Computed values

- monoclinic GaAl7N8 in Cm, #8, Na_Al, alloy with ordered site occupancy, 2a crystallographic site with 4 adjacent nitrogen atoms, 1.90 Å away on average: r2SCAN distance between Na and its nearest neighbor N in the -1 charge state 2.16 angstrom, Na displacement from the ideal lattice site, charge state -1 0.05 angstrom, distance between Na and its nearest neighbor N in the -2 charge state 2.17 angstrom, Na displacement from the ideal lattice site, charge state -2 0.01 angstrom
- Mo(110), with half a layer of O in threefold hollows (2×1), B atom (bonded to 3 F, and to O of the surface) of intact adsorbed BF3, coverage 0.89 per nm²: r2SCAN ΔSCF on r2SCAN+rVV10 geometries (remark: its lab check passed, but had no case like this) B 1s binding energy (referenced to the Fermi level, calibrated to one measured line) 193.68 eV
- silicon (amorphous, hydrogenated, 10 at.% H, cell formula H12Si108), one triplet O2 molecule: rev-vdW-DF2 on r2SCAN+rVV10 geometries (remark: not checked against measurements; a learned potential made the glass; the search can miss sites where the gas takes an electron or reacts; for the intact gas, which may also react with the glass; may be too low, as a cell with no path isn't counted; in some cells the gas reacts beyond the saddle, or another electronic state may be lower) barrier to permeation (highest point of the easiest path through the glass, relative to the free gas, median from one cell) 1.07 eV, barrier to diffusion (highest point of the easiest path through the glass, relative to the lowest site, median from one cell) 1.16 eV
- (001)-oriented SrRuO3/P4mm-BaTiO3/SrRuO3 heterostructure with RuO2-terminated electrodes under short-circuit boundary conditions, 17 cation planes thick, ending in BaO, cubic perovskite SrRuO3 strained to fit the film, abrupt single-domain model, with Pb in place of all the outermost cations at its top interface, at the top electrode: LDA on r2SCAN+rVV10 geometries (remark: the same calculation in r2SCAN+rVV10 missed its lab check; sensitive to spin; a band edge may be pinned at the Fermi level; a band edge is near the Fermi level in r2SCAN+rVV10, so carriers may spill into the film; includes any change in the interface's bonding) ΔΦB for electrons (P away from electrode − P toward electrode) 0.53 eV
- a-In–Ga–Zn–O with cation ratio In:Ga:Zn = 1:3:2, H atom (of a hydroxyl; nearest O at 1.017 and 1.61 Å; its O has Ga at 1.96 Å (which has 4 O), Zn at 1.99 Å (4 O), Zn at 2.14 Å (4 O)) at interstitial H (charge -1; as a hydroxyl; nearest metals Ga at 2.4 Å, Zn at 2.5 Å, Zn at 2.5 Å, Zn at 2.7 Å and Ga at 2.7 Å): LAK on r2SCAN geometries (remark: such values missed their lab check, which had only other elements; a learned potential made the glass; metals trap two of the electrons, and in HSE06 such forms are almost never as stable as charge +1; includes a lasting rearrangement of the glass) ²H quadrupole coupling C_Q (eQV_zz/h) 0.152 MHz, asymmetry parameter η of the electric field gradient tensor 0.04
- wurtzite-type Al0.75Sc0.25N with gallium substituted on 8.33% of the cation sites, (0001) thin film under -1% biaxial strain, one quasirandom Al32Sc12Ga4N48 supercell: PBEsol (remark: not checked against measurements) static dielectric tensor component ε11 = ε22 at constant strain (3 ∥ c) 9.63, clamped static relative permittivity along the c axis 12.16
- gaseous AlH2(NEtMe), name: (ethylmethylamido)dihydridoaluminium: B2GP-PLYP-D3(BJ)//ωB97X-D3(BJ) vertical ionization energy 8.45 eV
- the reaction Ti(CH3)I3* + H* → TiI3* + CH4* on Al-terminated γ-TiAl(110): rev-vdW-DF2 Ti–C distance in the transition state, breaking bond 2.28 angstrom, carbon-hydrogen distance in the activated complex (bond being formed) 1.57 angstrom, rigid-slab imaginary frequency at the first-order saddle point, given as a positive number 1172 1/cm, q_Bader(ads) at the TS -1.43 e, ΔZPE‡ (forward) -0.04 eV
- organosilicate glass (SiCOH) with CH3/Si = 2/3 (Si27C18O45H54 model), reaction Si-O + HCl → Si-Cl + H-O of one molecule with one Si-O bond, representative scissile bond of 1.62 Å, attacked Si center bearing 3 O and 1 C, departing O 2-fold coordinated by Si with a bond angle of 150°: transition-state theory on r2SCAN+rVV10 (remark: not checked against measurements; the glass is a bond-switching model; rough, as the saddle's unstable mode wasn't resolved; no tunnelling or back reaction) log10 prefactor (s⁻¹, incl. ZPE term, 900 °C) 11.5
- rs-Al0.67Sc0.33N doped with 4.17 cation% Mg and 4.17 anion% O, relaxed lattice parameters and positions (zero stress), one Al30Sc16Mg2N46O2 SQS, no configurational averaging: HSE06 on r2SCAN+rVV10 geometries (remark: not checked against measurements) ΔEv relative to wurtzite (anion alignment) 0.95 eV, conduction band edge position relative to the wurtzite conduction band edge, aligned at the anions -0.86 eV
- diamond-cubic Ge in Fd-3m, interstitial F, charge -1, no free-carrier scattering: r2SCAN + T-matrix and Boltzmann transport (remark: this method missed its lab check on dopants that give free carriers) lattice thermal conductivity κL (300 K, 1e17 defects/cm³) 60.4 W m-1 K-1, κL at 300 K with 1 × 10¹⁸ defects/cm³ 60.1 W m-1 K-1, lattice thermal conductivity κl (300 K, 1e19 defects/cm³) 58.3 W m-1 K-1, κL at 300 K with 1 × 10²⁰ defects/cm³ 49.3 W m-1 K-1, phonon thermal conductivity at 300 K and a defect density of 1 × 10²¹ cm⁻³ 30.9 W m-1 K-1
- polar orthorhombic (Pca21) HfO2 with Ce on 12.5% of the cation sites, with the dopants clustered on neighbouring sites, stress-free, Hf28Ce4O64 cell, uniform polarization reversal through the tetragonal structure: PBEsol (remark: not checked against measurements) energy barrier for polarization reversal 51.3 meV per formula unit, energy offset of the reversed-polarization state from the starting state, without dopant migration 0.0 meV per formula unit, Ps along c (ΔP/2) 48.2 μC cm⁻²
- Ge dangling bond backed by two Si and one Ge near the interface of SiO2 on relaxed Si0.75Ge0.25(001), z = 1.4 Å into Si0.75Ge0.25, with z = 0 at interface 1: HSE06 (remark: one site in one model; this method failed its lab check on Si and SiC) (+1/0) charge transition level above the VBM of Si0.75Ge0.25 0.16 eV, conduction band minimum of Si0.75Ge0.25 minus the (+1/0) charge transition level 0.84 eV, (+1/0) charge transition level above the VBM of amorphous SiO2 4.32 eV, E_CBM(a-SiO2) − ε(+1/0) 3.15 eV, (0/-1) charge transition level above the VBM of Si0.75Ge0.25 0.79 eV, conduction band minimum of Si0.75Ge0.25 minus the (0/-1) charge transition level 0.22 eV
- gas-phase reaction SnCl3(OMe) → SnHCl3 + HCHO: PBE0-D3(BJ) imaginary frequency of the transition state (absolute value) 696 1/cm, d(C-H) of the breaking bond in the transition state 1.553 angstrom, d(Sn-O) of the breaking bond in the transition state 2.237 angstrom, internuclear distance of the partially formed Sn-H bond in the activated complex 1.850 angstrom
- an adatom of Ti on free-standing monolayer 1T-HfS2: HSE06 (remark: such sites, shapes and spins missed their lab check) net spin magnetic moment (q = +2) 2 Bohr magnetons, shortest Ti–S interatomic distance at charge +2 2.42 angstrom, height of titanium above the surface atomic plane of the 2D layer (charge state +2) 1.27 angstrom, net atomic charge of Ti from Bader analysis, charge state +2 1.45 e, net spin magnetic moment (q = +1) 3 Bohr magnetons, shortest Ti–S interatomic distance at charge +1 2.38 angstrom
- reaction Ru(CH3NC(CH3)NCH2)(Me-amd)(CO)2* → Ru(Me-amd)(CO)2* + CH3NC(CH3)NCH2* on Ru(10-15), Me-amd: N,N'-dimethylacetamidinate: r2SCAN+rVV10//rev-vdW-DF2 (remark: the same calculation in rev-vdW-DF2 missed its lab check; further bonds break past the saddle) ETS − EIS, with the adsorbed reactant as initial state 0.39 eV
- AlHCl* → AlCl* + H* on the Al-terminated Al3Ti(110) surface: r2SCAN+rVV10//rev-vdW-DF2 (remark: the same calculation in rev-vdW-DF2 missed its lab check) ETS − EIS, with the adsorbed reactant as initial state 0.40 eV
- WC in P-6m2, free-standing 1.21 nm diameter [2-1-10] nanowire, 32 atoms per repeat, as W16C16: PBEsol + non-self-consistent spin-orbit coupling on rescaled r2SCAN geometries (remark: functionals differ widely on its moments; its moments gain little, and may vanish with more k-points; run without spin, though it may be magnetic) electronic density of states at the Fermi energy, N(EF) 0.456 states/(eV atom)
- SiF4 at bare θ-TaN(0001) with Ta termination, adsorbed without dissociation, 1.12/nm²: r2SCAN+rVV10 (remark: the surface is metastable, as it has a lower form; at best metastable, as a reacted form is lower in r2SCAN+rVV10) net atoms-in-molecules (Bader) charge on the adsorbate -1.24 e, adsorbate-induced work-function shift, Δφ 0.16 eV
- Re monomer on W(110): transition-state theory on r2SCAN+rVV10 (remark: this method missed its lab check on barriers) single-path hopping rate in the most favorable direction at 25 °C 2.1e-06 s⁻¹, single-path hopping rate in the most favorable direction at 100 °C 0.0082 s⁻¹, single-path hopping rate in the most favorable direction at 250 °C 100 s⁻¹, single-path hopping rate in the most favorable direction at 400 °C 19000 s⁻¹
- cubic AlSb, As_Sb, with 1 × 10²⁰ cm⁻³ of charge-neutral defects: PBEsol (partly with r2SCAN force constants) + T-matrix and Boltzmann transport (remark: the same calculation in r2SCAN missed its lab check) κph at 300 K for a 20 nm phonon-boundary scattering length 4.26 W m-1 K-1, κph at 300 K for a 100 nm phonon-boundary scattering length 9.21 W m-1 K-1, κph at 300 K for a 1000 nm phonon-boundary scattering length 18.7 W m-1 K-1
- hexagonal wurtzite Al0.67Sc0.33N with 4.17% anion-site P doping, relaxed lattice parameters and positions (zero stress), one Al32Sc16P2N46 SQS, no configurational averaging: LDA (remark: the same calculation in r2SCAN+rVV10 missed its lab check) k_t² 17.4 %
- TiCl4 adsorbed on AlN(10-10) carrying a single OH on every top-layer Al and a single H on every top-layer N, adsorbed without dissociation, 1.08/nm²: ωB97M-V//r2SCAN+rVV10 (remark: not checked against measurements; the surface is metastable, as it has a lower form) ΔE_ads (negative means binding) -1.79 eV
- the gas-phase reaction BH2OC(CH3)(CHC(CH3)(O)) → BHOC(CH3)(CHC(CH3)(O)) + H: PBE0-D3(BJ) (remark: not checked against measurements) ΔrH(298 K) 231.0 kJ mol⁻¹, ΔS at 298 K and 1 bar 107 J/(mol K)
- Sn_2 cluster on monolayer MoS2, most favorable adsorption geometry found, cluster unreacted with the surface: PBEsol (remark: the same calculation in r2SCAN+rVV10 missed its lab check; the program warned about an electronic state) energy released per atom on forming the adsorbed cluster from free gas-phase atoms (positive if exothermic) 2.12 eV
- a-In–Ga–Zn–O with cation ratio In:Ga:Zn = 1:3:6, H that isn't a hydroxyl's at an O vacancy holding one H (charge 0; with one electron trapped on metals): HSE06 on r2SCAN geometries (remark: not checked against measurements; a learned potential made the glass; such forms are almost never the stable ones; some sites may ionize in a larger cell) ¹H hyperfine Fermi contact term (14-site average) 69 MHz, A_iso(¹H) (min. of 14 sites) 2 MHz, ¹H isotropic hyperfine parameter (upper end of the range over 14 sites) 217 MHz, spread (1 s.d.) of the isotropic hyperfine constant a_iso of ¹H among 14 sites 77 MHz, isotropic ¹H hyperfine coupling (mean over the 5 sites where it's bonded to 1 Ga and 1 Zn) 63 MHz, isotropic ¹H hyperfine coupling (mean over the 3 sites where it's bonded to 1 Ga and 2 Zn) 70 MHz
- otherwise clean GaN(10-10), band of the antisymmetric Ga-N stretch of NH bonded to three Ga (mixed with the skeletal bend at NH bonded to three Ga; one mode per cell) at the reacting site before the step H* + H* → H2(g) (at two bonded surface atoms (Ga-H and N-H)), cell covering 1.3 square nanometres: r2SCAN+rVV10 (remark: less sure, as it couples to atoms that were held) ν̃_harm 541 1/cm
- cubic Al in Fm-3m, #225, N-S pair, with N interstitial and S substituting off-center for Al,, supercell of 108 sites, d(N–S) = 3.40 Å, no host neighbors in common, CN(N–Al) = 4, CN(S–Al) = 3: r2SCAN change in total relaxation volume on association of the two defects -1.6 Å³, maximum host-atom displacement 0.30 angstrom, QTAIM atomic charge q(N) -2.49 e, minimum N-Al distance 1.84 angstrom, QTAIM atomic charge q(S) -1.77 e, minimum S-Al distance 2.38 angstrom
- 2×1-reconstructed clean Ge(001) surface at −3.0% biaxial in-plane strain, neutral Si atom on Ge's site, cell cross-section 1.20 nm² parallel to the surface: HSE06-D3(BJ)//r2SCAN+rVV10 (remark: r2SCAN+rVV10 missed its lab check) E_seg, 9th → 6th layer (negative if favorable) 0.01 eV
- H:Si(001)-2×1, reaction SiH3CH3(g) + H* → SiH2CH3* + H2(g) (exchange with a surface group; the two bonds swap partners) at a surface Si atom, calculated in a cell of 2.36 square nanometers: transition-state theory on r2SCAN+rVV10 (remark: not checked against measurements) base-10 logarithm of the forward reaction rate (s⁻¹ per vacant site) for the gaseous reactant at 1 Torr and 400 °C -14.2, base-10 logarithm of the forward reaction rate (s⁻¹ per vacant site) for the gaseous reactant at 1 Torr and 600 °C -10.3, base-10 logarithm of the forward reaction rate (s⁻¹ per vacant site) for the gaseous reactant at 1 Torr and 800 °C -7.8, base-10 logarithm of the forward reaction rate (s⁻¹ per vacant site) for the gaseous reactant at 1 Torr and 1000 °C -6.1, log10 surface reaction rate constant (s⁻¹, from the adsorbed state, 400 °C) -5.2
- the gas-phase dissociation ReOF → ReO + F: r2SCAN-D4//ωB97X-D3(BJ) (remark: not checked against measurements; a ground state's spin is unsure; lacks the spin-orbit correction) bond cleavage energy at 0 K 6.13 eV
- H-covered 3C-SiC(001)-2×1, reaction CH3(g) + H* → CH4(g) (abstraction by a radical) at a surface Si atom, cell cross-section 1.52 nm² parallel to the surface: r2SCAN+rVV10 ΔE_ZPE of the intrinsic activation barrier (adsorbed state → TS) -0.03 eV, difference in zero-point energy between the transition state and the separated reactants 0.02 eV, change in zero-point energy on adsorption, before reaction 0.05 eV, zero-point energy correction to the reaction energy from the separated reactants to the separated products 0.17 eV